Computed values

Q: What does HISS give for Mo at an interstitial site in monoclinic HfO₂ (P2₁/c, monoclinic) (total magnetic moment 1 μB for q = -3 and 0 μB for q = -4) (remark: one charge is never the lowest (negative U); such values missed their lab check)?
A: The reorganisation energy λ for q = -3, starting at the q = -4 equilibrium geometry is 1.04 eV, the Huang–Rhys factor for lattice relaxation after the charge-state change -4 → -3, evaluated in charge state -3 is 46, the effective harmonic phonon energy of the q = -3 potential energy curve in the -3/-4 configuration coordinate diagram is 18 meV, the reorganisation energy λ for q = -4, starting at the q = -3 equilibrium geometry is 1.11 eV, the Huang–Rhys factor for lattice relaxation after the charge-state change -3 → -4, evaluated in charge state -4 is 51 and the effective harmonic phonon energy of the q = -4 potential energy curve in the -3/-4 configuration coordinate diagram is 18 meV.

Task: estimate the r2SCAN meta-GGA result for Ir at an interstitial site in alpha-quartz SiO₂ (M_tot = 0 μ_B at q = -1, M_tot = 1 μ_B at q = -2, metastable state at q = -2) (remark: one charge would lose its carrier to a band; such values missed their lab check).
Answer: reorganisation energy λ for q = -1, starting at the q = -2 equilibrium geometry 1.62 eV

Q: What does HISS give for interstitial C in β-Si3N4 (P63/m) (net spin 0 μB at charge +2 and 1 μB at charge +1) (remark: such values missed their lab check)?
A: The reorganisation energy λ for q = +2, starting at the q = +1 equilibrium geometry is 1.03 eV, the Huang–Rhys factor for lattice relaxation after the charge-state change +1 → +2, evaluated in charge state +2 is 21, the effective harmonic phonon energy of the q = +2 potential energy curve in the +2/+1 configuration coordinate diagram is 42 meV, the reorganisation energy λ for q = +1, starting at the q = +2 equilibrium geometry is 1.78 eV, the Huang–Rhys factor for lattice relaxation after the charge-state change +2 → +1, evaluated in charge state +1 is 32 and the effective harmonic phonon energy of the q = +1 potential energy curve in the +2/+1 configuration coordinate diagram is 52 meV.